DFT results

compound & space group & case & experimental value & functional & work function [eV] \\
\hline
Ba$_{5}$Al$_{5}$Sn(0001) & P$\bar{6}$m2, No. 187 & terminated by a half layer of Ba over BaAl & - & DFT (r2SCAN) & 2.42 \\
CaYAgZn(100) & P4mm, No. 99 & terminated by CaY over AgZn & - & DFT (r2SCAN) & 3.11 \\
L12 TiIr$_{3}$(110) & Pm$\bar{3}$m, No. 221 & terminated by a half layer of Ir over TiIr & - & DFT (r2SCAN) & 4.56 \\
monoclinic vanadium dioxide(11$\bar{1}$) & P2$_{1}$/c, No. 14 & terminated by O over V$_{2}$O$_{2}$ & VO2 (P21/c): work function 4.81 eV & DFT (r2SCAN) & 5.76 \\
Pt$_{2}$AuZn$_{4}$(110) & Cmmm, No. 65 & terminated by Zn over Zn and Pt & - & DFT (r2SCAN) & 4.06 \\
RhTaO$_{4}$(100) & I4$_{1}$md, No. 109 & terminated by O over RhTaO$_{2}$ & - & DFT (r2SCAN) & 6.21 \\
Sr$_{2}$MgZn$_{4}$Sn$_{3}$(100) & P$\bar{4}$m2, No. 115 & terminated by SrZn$_{2}$Sn$_{2}$ over SrMgZn$_{2}$Sn & - & DFT (r2SCAN) & 3.80 \\
Pd$_{8}$In$_{2}$Se(100) & P4/mmm, No. 123 & terminated by Pd$_{3}$In$_{2}$ over Pd$_{5}$Se & - & DFT (r2SCAN) & 4.28 \\
CaCu5-type SrCu$_{5}$(10$\bar{1}$1) & - & terminated by SrCu$_{2}$ over Cu & - & DFT (r2SCAN) & 2.60 \\
FeSi-type AuBe(110) & - & terminated by a half layer of Be over AuBe & - & DFT (r2SCAN) & 4.67 \\
LaY$_{2}$Ni$_{9}$(10$\bar{1}$1) & R$\bar{3}$m, No. 166 & terminated by a half layer of La over Ni & - & DFT (r2SCAN) & 3.04 \\
V$_{5}$W$_{3}$(010) & Cmmm, No. 65 & terminated by V$_{3}$W over V$_{2}$W$_{2}$ & - & DFT (r2SCAN) & 4.89 \\
C15 PuRh$_{2}$(110) & - & terminated by Rh over PuRh & - & DFT (r2SCAN) & 4.09 \\
Y2Ru2In & Immm & (101) surface, ending in In over Y & - & DFT (r2SCAN) & 3.86 \\
YNi$_{6}$Si$_{6}$(100) & P$\bar{4}$b2, No. 117 & terminated by Ni over Si, Si, Ni and NiSi & - & DFT (r2SCAN) & 4.88 \\
Sc$_{2}$RuAl$_{3}$(0001) & P6$_{3}$/mmc, No. 194 & terminated by 3 Al over Sc & - & DFT (r2SCAN) & 4.73 \\
LaFe$_{2}$AsN(001) & Cmcm, No. 63 & terminated by Fe over N & - & DFT (r2SCAN) & 4.18 \\
Zr$_{2}$TiAl(111) & Fm$\bar{3}$m, No. 225 & terminated by Ti over Zr & - & DFT (r2SCAN) & 3.61 \\
Y$_{2}$Ni$_{12}$P$_{7}$(10$\bar{1}$0) & P$\bar{6}$, No. 174 & terminated by Ni over P and Y & - & DFT (r2SCAN) & 3.86 \\
BiPtTeO$_{6}$(10$\bar{1}$3) & P$\bar{3}$1c, No. 163 & terminated by O over PtO$_{2}$ and O & - & DFT (r2SCAN) & 5.81 \\
Hf2ZrPtAu2Al3 & Amm2 & (010) surface, ending in half a plane of Al over ZrPtAl & - & DFT (r2SCAN) & 4.06 \\
delta-Pd$_{2}$Al$_{3}$(10$\bar{1}$0) & - & terminated by Al over PdAl & - & DFT (r2SCAN) & 4.04 \\
Zr2Co3Ir & R-3m & (0001) surface, ending in 3 Co over Zr & - & DFT (r2SCAN) & 5.05 \\
Ti$_{5}$Al$_{2}$C$_{3}$ MAX phase(10$\bar{1}$1) & - & terminated by Al over Ti and Al & - & DFT (r2SCAN) & 4.08 \\